Simulation summary

With DFT (PBEsol), we obtain for GaAl2As2Sb (Imm2) an a of 4.128 Å, a unit cell dimension b of 12.37 Å, a c-axis lattice parameter of 5.821 Å, a D$_{calc}$ of 4.417 g cm⁻³ and an average distance from each atom to its closest neighbor of 2.487 Å.
With DFT (PBE), we obtain for DyCo6Ge6 (P6/mmm) an a of 5.100 Å and a c-axis lattice parameter of 7.845 Å.
With rev-vdW-DF2, we obtain for Cd$_{2}$Bi$_{2}$Te$_{5}$ (P$\bar{3}$m1) an a of 4.525 Å, a c-axis lattice parameter of 17.14 Å, a D$_{calc}$ of 6.998 g cm⁻³, an average distance from each atom to its closest neighbor of 2.984 Å, a d$_{min}$(Cd–first shell) of 2.773 Å and a longest Cd–X distance (X = first-shell neighbor) of 2.773 Å.
With r2SCAN meta-GGA, we obtain for KAlSTe (Pmm2) an a of 3.895 Å, a unit cell dimension b of 4.246 Å, a c-axis lattice parameter of 7.778 Å, a D$_{calc}$ of 2.914 g cm⁻³ and an average distance from each atom to its closest neighbor of 2.585 Å.
Calculations on HfZr2GeO8 (P-4m2) with DFT (PBEsol) yield an a of 3.513 Å, a c-axis lattice parameter of 10.51 Å, a D$_{calc}$ of 7.194 g cm⁻³, an average distance from each atom to its closest neighbor of 2.008 Å, a d$_{min}$(Ge–first shell) of 1.965 Å and a longest Ge–X distance (X = first-shell neighbor) of 1.965 Å.
With DFT (PBEsol), we obtain for Rb$_{2}$Zn$_{3}$GeAs$_{4}$ (C222) an a of 5.756 Å, a unit cell dimension b of 14.56 Å, a c-axis lattice parameter of 5.748 Å, a D$_{calc}$ of 5.099 g cm⁻³, an average distance from each atom to its closest neighbor of 2.728 Å and a d$_{min}$(Zn–first shell) of 2.546 Å.
With DFT (PBE), we obtain for MnFe$_{7}$ (P2/m) (+3% biaxial strain in the (001) plane) an a of 2.525 Å, a unit cell dimension b of 4.140 Å, a c-axis lattice parameter of 9.137 Å, a D$_{calc}$ of 7.802 g cm⁻³, an average distance from each atom to its closest neighbor of 2.428 Å and a d$_{min}$(Fe–first shell) of 2.415 Å.
With DFT (PBEsol), we obtain for SnGeSiN$_{4}$ (Cm) an a of 10.20 Å, a unit cell dimension b of 5.939 Å, a c-axis lattice parameter of 5.905 Å, a D$_{calc}$ of 6.254 g cm⁻³, an average distance from each atom to its closest neighbor of 1.903 Å and a cell angle beta (conventional cell) of 125.1 degrees.
With DFT (PBE), we obtain for Ti6GaPb (P-6m2) (at 8 GPa) an a of 5.723 Å, a c-axis lattice parameter of 4.649 Å, a D$_{calc}$ of 7.104 g cm⁻³, an average distance from each atom to its closest neighbor of 2.827 Å, a d$_{min}$(Ga–first shell) of 2.842 Å and a longest Ga–X distance (X = first-shell neighbor) of 2.862 Å.
With DFT (PBEsol), we obtain for Sr2ZrPbO6 (Amm2) an a of 8.337 Å, a unit cell dimension b of 5.917 Å, a c-axis lattice parameter of 5.976 Å, a D$_{calc}$ of 6.417 g cm⁻³, an average distance from each atom to its closest neighbor of 2.161 Å and a d$_{min}$(Pb–any atom) of 2.082 Å.
With rev-vdW-DF2, we obtain for CdPb2CuO4 (P4mm) (at 1 GPa) an a of 3.996 Å, a c-axis lattice parameter of 8.301 Å, a D$_{calc}$ of 8.197 g cm⁻³, an average distance from each atom to its closest neighbor of 2.192 Å and a mean Pb-site bond distance (CN = 4) of 2.338 Å.
With r2SCAN meta-GGA, we obtain for HfTi$_{2}$VO$_{8}$ (Imm2) an a of 6.495 Å, a unit cell dimension b of 6.570 Å, a c-axis lattice parameter of 6.067 Å, a D$_{calc}$ of 5.813 g cm⁻³ and an average distance from each atom to its closest neighbor of 1.940 Å.